{"compound": "Sc3InS6", "space_group": "R3", "system": "at 300 K", "method": "DFT-r2SCAN", "frequency ω at which the normalized cumulative κ_L of 100 nm grains reaches 50% [cm^-1]": 58, "frequency ω at which the normalized cumulative κ_L of 100 nm grains reaches 90% [cm^-1]": 201}
{"compound": "Mn3Ga2O8", "space_group": "C2/m", "system": "at 600 K", "method": "r2SCAN+U", "frequency ω at which the normalized cumulative κ_L of 100 nm grains reaches 50% [cm^-1]": 89, "frequency ω at which the normalized cumulative κ_L of 100 nm grains reaches 90% [cm^-1]": 352}